Computed values

transition state for the gas-phase ligand-exchange reaction TiBr₄ + Si₂H₆ → TiHBr₃ + SiH₃SiH₂Br, reaction path with spin multiplicity 1 / ωB97X-D3(BJ) / imaginary frequency ν‡ (absolute value): 213 cm-1 / length of the additional Ti-Si bond between the two reactants: 3.17 Å / Mayer bond order of the extra titanium–silicon bond connecting the two reactant fragments: 0.20 / sum of Hirshfeld atomic charges Σq over the fragment from reactant 1: 0.02 e